Calculated properties

β-Si3N4(0001) with surface densities of 6.0 nm⁻² for NH2 and 6.0 nm⁻² for NH, band of the rock of CH3 bonded to C (mixed with the rock of CH2 bonded to C and N; the lower in wavenumber of 2 such; 2 modes per cell) at the reacting site after the step N-H* + Hf(NEtMe)4 → N-Hf(NEtMe)3* + HNEtMe, 1.5 nm² cell by GGA-PBEsol (remark: not checked against measurements; the product may have lower forms) -> per-cell infrared absorption intensity for light polarized normal to the surface 1.5 km/mol
Si0.5Ge0.5(100)-(2×1):Cl surface with one Cl bonded to each dimer atom, one impact of a neutral 15 eV Ar atom, incident along the normal, aimed at a point 0.1 Å from the middle of the widest gap between the top atoms, on a line that passes 1.85 Å from Ge 1.2 Å below the top and 0.23 Å from Ge 2.5 Å below the top, slab at 0 K by r²SCAN molecular dynamics (remark: one trajectory, not a mean) -> maximum depth d_max of Ar below the topmost host atom (negative above it) 0.91 Å, closest-approach distance r_min of the projectile to any chlorine atom 2.67 Å, closest-approach distance r_min of the projectile to any germanium atom 1.85 Å, closest-approach distance r_min of the projectile to any silicon atom 3.30 Å, largest kinetic energy acquired by a recoiling Si atom of the target 0.36 eV, largest kinetic energy acquired by a recoiling Ge atom of the target 3.65 eV